Computed values

TaPt2Cu intermetallic (space group I4/mmm, no. 139) by r²SCAN → formation enthalpy -0.62 eV per atom
CeGa2Al2 intermetallic (space group I4/mmm, no. 139) by r²SCAN → formation enthalpy -0.51 eV per atom
Sc2MnSi3 (scandium manganese silicide) (space group P63/mmc, no. 194) by r²SCAN → formation enthalpy -0.59 eV per atom
LiTlTiF6 (space group P312) by r²SCAN → formation enthalpy -3.24 eV per atom
niobium trisulphide (space group P21/m, no. 11) by r2SCAN+rVV10 → formation enthalpy -0.93 eV per atom
AgCuFe2O4 (silver copper iron oxide) (space group P-6m2, no. 187) by r2SCAN+U → formation enthalpy -1.22 eV per atom
Ta3Fe3N (tantalum iron nitride) (space group Fd-3m, no. 227) by r²SCAN → formation enthalpy -0.51 eV per atom
C10H10F2S2 (space group P-1, no. 2) by r2SCAN+rVV10 → formation enthalpy -0.21 eV per atom
Cs2Mg(SO4)2·6H2O (space group P21/c) by r²SCAN → formation enthalpy -1.50 eV per atom
Na2Ce2CrS6 (sodium cerium chromium sulfide) (space group C2/m, no. 12) by r²SCAN → formation enthalpy -1.70 eV per atom
Ba3Ca2As4 (barium calcium arsenide) (space group C2/m, no. 12) by r2SCAN+rVV10 → formation enthalpy -1.32 eV per atom
MgIrCu (space group Imma) by r²SCAN → formation enthalpy -0.22 eV per atom
GdCu2Zn3 (space group P6/mmm) by r²SCAN → formation enthalpy -0.32 eV per atom
La5Sn3S (lanthanum tin sulfide) (space group P63/mcm, no. 193) by r²SCAN → formation enthalpy -1.28 eV per atom
RbCr(PO4)2 (space group P-3, no. 147) by r2SCAN+U → formation enthalpy -2.23 eV per atom
Cs6Au2OBr2 (space group C2/m, no. 12) by r2SCAN+rVV10 → formation enthalpy -1.11 eV per atom
BaSr2Ga2Ge2 (barium strontium gallium germanide) (space group Immm, no. 71) by r²SCAN → formation enthalpy -0.69 eV per atom
Ni9Al2As (nickel aluminum arsenide) (space group P4/mmm, no. 123) by r²SCAN → formation enthalpy -0.34 eV per atom
Mg4Ir intermetallic (space group I4/m, no. 87) by r²SCAN → formation enthalpy -0.21 eV per atom
TaNb12Rh3 intermetallic (space group Pmmm, no. 47) by r²SCAN → formation enthalpy -0.23 eV per atom
YHg intermetallic (space group Pm-3m, no. 221) by r²SCAN → formation enthalpy -0.59 eV per atom
RbAgHgSe2 (space group C2/m) by r2SCAN+rVV10 → formation enthalpy -0.59 eV per atom
La3MnAl3Sn2 intermetallic (space group P-62m, no. 189) by r²SCAN → formation enthalpy -0.60 eV per atom
La2Pt2In (space group P4/mbm) by r²SCAN → formation enthalpy -1.16 eV per atom
SrPdZnGa intermetallic (space group R3m, no. 160) by r²SCAN → formation enthalpy -0.56 eV per atom
Co13Ni16 intermetallic (space group I-43m, no. 217) by r²SCAN → formation enthalpy 0.06 eV per atom
Sc2SbSe (space group P4/mmm, no. 123) by r²SCAN → formation enthalpy -1.44 eV per atom
LaGaAl (space group Pnma) by r²SCAN → formation enthalpy -0.61 eV per atom
Y4PSeS2 (space group P2/m, no. 10) by r²SCAN → formation enthalpy -2.15 eV per atom
RbAg5S3 (rubidium silver sulfide) (space group P-62c, no. 190) by r²SCAN → formation enthalpy -0.40 eV per atom
Ba2SeS (space group I41/amd, no. 141) by r2SCAN+rVV10 → formation enthalpy -2.41 eV per atom
KLaTi2O6 (potassium lanthanum titanium oxide) (space group C2/c, no. 15) by r²SCAN → formation enthalpy -3.25 eV per atom